[rev-vdW-DF2] decomposition of surface-bound HCOOH to surface-bound COOH and H on Rh(111) with 3.0 coadsorbed PF3 per nm², 1.01 nm² cell: C-H bond length in the transition state (breaking bond) = 1.17 angstrom, magnitude of the imaginary vibrational wavenumber at the saddle point, slab kept rigid = 105 cm⁻¹, net QTAIM charge on the adsorbate in the transition state = -0.16 e, ΔE_ZPE‡ for the forward reaction = -0.06 eV
[rev-vdW-DF2] surface reaction CH2CHCH(CH2)O* + O* ⟶ CH2CCH(CH2)O* + OH* on the Ir(100) slab: C-H bond length in the transition state (breaking bond) = 1.53 angstrom, H-O bond length in the transition state (forming bond) = 1.15 angstrom, magnitude of the imaginary vibrational wavenumber at the saddle point, slab kept rigid = 1128 cm⁻¹, net QTAIM charge on the adsorbate in the transition state = -1.21 e, ΔE_ZPE‡ for the forward reaction = -0.17 eV